Simulation summary

vacancy-compensated Ba-doped Pca2₁ Hf0.5Zr0.5O2, Ba on 3.12% of cation sites and vacancies on 1.56% of O sites, (111) film, -2% biaxial strain, Zr16Hf15BaO63 SQS cell, single domain, axis 1 = long axis, axis 3 ∥ P (fluorite reference); DFT-PBEsol (remark: not checked against measurements); elastic constant C11: 398 GPa; elastic constant C22: 360 GPa; elastic constant C33: 349 GPa; elastic constant C23: 121 GPa; elastic constant C13: 128 GPa; elastic constant C12: 161 GPa
an N vacancy near the interface of SiO2 on Si3N4, 0.7 Å into the amorphous Si3N4 from interface 1, at a site bonded to 3 Si; TASK (remark: one site in one model; a metastable level in HSE06; the defect moves or rebonds away from this site; the same calculation in HSE06 missed its lab check); transition level above valence band of amorphous Si3N4 (+1/0): 2.62 eV
Sc-substituted wurtzite AlN (25% cation-site substitution), (0001) film, in-plane biaxial strain 0%, a single quasi-random Al36Sc12N48 configuration; r2SCAN+rVV10; volume per cation site: 22.44 Å³; c/a ratio: 1.552; mean internal parameter u: 0.3910; mean in-plane stress (positive if tensile): 0.0 GPa
O vacancy near the interface of a SiO2 layer on the polar faces of GaN, 0.7 Å into the amorphous SiO2 from interface 1, the Ga face, (0001), of GaN against SiO2, total charge 0, reaction: the O vacancy + H2 → 2 H on its cations; RPBE + transition-state theory with a kT/h prefactor (remark: one path at one site in one model; not checked against measurements); log10 of the zero-point-corrected forward rate per second (at 125 °C): 8.8; log10 of the zero-point-corrected forward rate per second (at 400 °C): 10.7; log10 of the zero-point-corrected reverse rate per second (at 125 °C): -5.0; log10 of the zero-point-corrected reverse rate per second (at 400 °C): 2.6
a-SiO2 with 4.1 OH/nm², etch step (*O)2SiF2 + HCl(g) → (*O)SiClF2 + *OH (HCl breaking the Si-O back bond; once the site has reacted with 1 HF), Si site, starting bonds (Å): F 1.57, F 1.58, O 1.59, O 1.61, cell 1.45 nm²; rev-vdW-DF2//r2SCAN+rVV10 (remark: not checked against measurements; one patch of a glass that a learned potential made; one site of one small amorphous model; the surface is metastable, as it has a lower form); adsorption energy before reaction (negative if bound): -0.39 eV; reaction energy (from the separated reactants to the product): -0.03 eV; reaction energy (from the separated reactants to the product, at the best site found): -0.11 eV
Heusler LuNi2Sn (Fm-3m), r2SCAN-relaxed structure; r2SCAN+SOC; ballistic conductance per area (across the (001) plane): 0.526 ×10¹⁵ S/m²; ballistic conductance per area (across the (110) plane): 0.579 ×10¹⁵ S/m²; ballistic conductance per area (across the (111) plane): 0.602 ×10¹⁵ S/m²
amorphous indium gallium zinc oxide with an atomic ratio of In:Ga:Zn = 2:3:1, O atom (bonded to 3 In; 3.50 Å from the defect) at an O vacancy (charge 0; the missing O was bonded to 1 In and 3 Ga; nearest metals In at 1.8 Å, Ga at 2.0 Å, Ga at 2.3 Å, Ga at 2.3 Å and Zn at 3.5 Å); HSE06 on r2SCAN geometries (remark: such values missed their lab check; a learned potential made the glass; the sign means little, as η is near 1); quadrupole coupling C_Q of ¹⁷O: 5.40 MHz
hydroxylated m-ZrO2(-111) slab carrying 4.5 bridging OH per nm², reaction C3H9OSi* + H2 → C3H10OSi + H* at a full inhibitor layer of (dimethylamino)trimethylsilane (bound by SiMe3(NMe2) + H* → SiC3H9* + C2H7N; 3.0 per nm²), 1.33 nm² supercell; HSE06-D3(BJ)//r2SCAN+rVV10 (remark: r2SCAN+rVV10 missed its lab check on layers' densities and losses); reaction energy (from the separated reactants to the adsorbed products): 0.93 eV; reaction energy (from the separated reactants to the separated products): 2.17 eV; desorption energy of the gaseous product: 1.24 eV
6-atom Mg cluster on H-passivated Si(111) with one H per surface Si atom, most stable cluster geometry obtained, surface reaction not included; HSE06+D3(BJ)//r2SCAN+rVV10 (remark: the same calculation in r2SCAN+rVV10 missed its lab check; a larger cell may hold a lower, longer shape; rests on an intact structure that is metastable against reacting with the surface); energy to split into adsorbed clusters of 4 and 2 atoms: 0.81 eV
Ru (P63/mmc), free-standing 0.47 nm thick (10-10) film, 4 atomic layers, both faces Ru-terminated and cut 0.78 Å above the next layer; DFT-r2SCAN; relaxed interlayer spacing (layers 1 and 2 from the top): 0.623 Å; relaxed interlayer spacing (layers 2 and 3 from the top): 1.570 Å; relaxed interlayer spacing (layers 3 and 4 from the top): 0.623 Å
180° DW on (21-30) in wurtzite-type CuI, IDB* inversion domain boundary, kinks every 2½ unit cells, wall step by motion of these kinks, biaxial strain of -3% normal to the c axis; r2SCAN+rVV10 (remark: not checked against measurements; a lower form on the path isn't counted); wall energy: -28.9 mJ/m²
rutile-type iridium oxide; DFT-PBEsol (remark: not checked against measurements); ballistic conductance per area (across the (001) plane): 0.535 ×10¹⁵ S/m²; ballistic conductance per area (across the (100) plane): 0.690 ×10¹⁵ S/m²; ballistic conductance per area (across the (110) plane): 0.653 ×10¹⁵ S/m²; ballistic conductance per area (across the (101) plane): 0.588 ×10¹⁵ S/m²; ballistic conductance per area (across the (111) plane): 0.616 ×10¹⁵ S/m²; ballistic conductance per area (mean over all planes): 0.633 ×10¹⁵ S/m²
β-silicon nitride, Mg–vacancy complex (Mg_Si–V_N), charge 0, spin 1/2, on the N site with 3 Si at a mean 1.73 Å, about Cs symmetry, nucleus: Mg with 3 N at 1.93 to 1.94 Å, part of the defect, 3.2 Å from the atom with the most spin; DFT-HSE06 (remark: this charge is never the stable one; the isotropic part lacks core polarization); isotropic ²⁵Mg hyperfine coupling a: -9.19 MHz; axial ²⁵Mg hyperfine coupling b (A∥ = a + 2b): -1.57 MHz
step in which adsorbed NH3 and adsorbed I react to give adsorbed NH2 and adsorbed HI on Al/Co-terminated CoAl(110); r2SCAN+rVV10//rev-vdW-DF2 (remark: the same calculation in rev-vdW-DF2 missed its lab check; the slab's lower magnetic state isn't used); activation barrier from the separately adsorbed reactants: 2.13 eV
amorphous InGaZnO4 of low density (5.24 g/cm³), Zn atom (bonded to 4 O; 3.95 Å from the defect) at an O vacancy holding two H (charge 0; as two H on metals; the missing O was bonded to 2 Ga and 2 Zn; nearest metals Ga at 1.8 Å, Zn at 2.1 Å, Ga at 2.7 Å, Zn at 2.7 Å and Zn at 3.6 Å); LAK on r2SCAN geometries (remark: such values missed their lab check; a learned potential made the glass; includes a lasting rearrangement of the glass); quadrupole coupling C_Q of ⁶⁷Zn: -23.7 MHz
gaseous Rh(MeCp)(C4H6), name: (butadiene)(methylcyclopentadienyl)rhodium; binary-encounter-Bethe (BEB) theory on Hartree-Fock orbitals with an ωB97M-V threshold (remark: not checked against measurements; Hartree-Fock's electronic state may differ from DFT's); electron-impact ionization rate coefficient (Maxwellian electrons, kT = 2 eV): 1.4e-15 m³/s; electron-impact ionization rate coefficient (Maxwellian electrons, kT = 3 eV): 8.1e-15 m³/s; electron-impact ionization rate coefficient (Maxwellian electrons, kT = 5 eV): 4.3e-14 m³/s; electron-impact ionization rate coefficient (Maxwellian electrons, kT = 10 eV): 2e-13 m³/s